Calculations on AlH<sub>2</sub>(CH<sub>3</sub>) adsorbed on Al/Cu-terminated η2-CuAl(001) (axes b < c < a) with optB88-vdW//rev-vdW-DF2 (remark: the same calculation in rev-vdW-DF2 missed its lab check on binding energies) yield an adsorption free energy in the harmonic approximation at 200 °C and 10 Pa of -0.89 eV, an adsorption free energy in the harmonic approximation at 300 °C and 10 Pa of -0.63 eV and an adsorption free energy in the harmonic approximation at 400 °C and 10 Pa of -0.37 eV.

Calculations on Al(N,N'-diisopropylacetamidinate)(CH<sub>3</sub>)<sub>2</sub> adsorbed on Al-terminated Ni<sub>2</sub>Al<sub>3</sub>(10-11) (iPr-amd: N,N'-diisopropylacetamidinate) with rev-vdW-DF2 (remark: this method missed its lab check on binding energies; some starts fell apart, so it may be short-lived) yield an adsorption free energy in the harmonic approximation at 200 °C and 10 Pa of -0.01 eV, an adsorption free energy in the harmonic approximation at 300 °C and 10 Pa of 0.36 eV and an adsorption free energy in the harmonic approximation at 400 °C and 10 Pa of 0.72 eV.

Calculations on AlF<sub>2</sub>I/D0_23-ZrAl<sub>3</sub>(110) (Al-terminated) with optB88-vdW//rev-vdW-DF2 (remark: the same calculation in rev-vdW-DF2 missed its lab check on binding energies) yield an adsorption free energy in the harmonic approximation at 200 °C and 10 Pa of -1.07 eV, an adsorption free energy in the harmonic approximation at 300 °C and 10 Pa of -0.79 eV and an adsorption free energy in the harmonic approximation at 400 °C and 10 Pa of -0.52 eV.

Calculations on Al(CH3CH(CH2)CH3)2(hfac) adsorbed on Al/Cu-terminated θ-CuAl2(101) (hfac: hexafluoroacetylacetonate) with optB88-vdW//rev-vdW-DF2 (remark: the same calculation in rev-vdW-DF2 missed its lab check on binding energies; the surface itself rearranges) yield an adsorption free energy in the harmonic approximation at 200 °C and 10 Pa of -0.58 eV, an adsorption free energy in the harmonic approximation at 300 °C and 10 Pa of -0.25 eV and an adsorption free energy in the harmonic approximation at 400 °C and 10 Pa of 0.08 eV.